Within GGA-PBEsol, YRhSb (F-43m) is found to have a density of states within about 0.2 eV of the Fermi level of 1.034 states/eV per atom, a mean Fermi velocity of 3.295 10⁵ m/s, a shear modulus (Hill average) of 44.16 GPa, a Young's modulus (Hill average) of 116.8 GPa, an elastic constant C11 of 188.1 GPa and an elastic constant C12 of 70.98 GPa.